DFT results

the reaction Mo((CH3)3CN)(N(CH3)2)* → Mo((CH3)3CN)* + N(CH3)2* on Si-terminated Mo3Si(110)
functional: RPBE//rev-vdW-DF2
activation energy from the adsorbed reactant: 1.11 eV

loss of one F atom from adsorbed MoF2 to the Mo(110) surface, leaving MoF* and F*, at a fluorine precoverage of 3.6 atoms per nm², periodic surface cell of 1.12 square nanometres
functional: r2SCAN+rVV10//rev-vdW-DF2
remark: the same calculation in rev-vdW-DF2 missed its lab check on clean surfaces' barriers
activation energy from the adsorbed reactant: 1.00 eV
Ea,rev (from separately adsorbed products): 0.74 eV
coverage-induced shift of the transition-state energy from its clean-surface value, both relative to the gas phase: -0.06 eV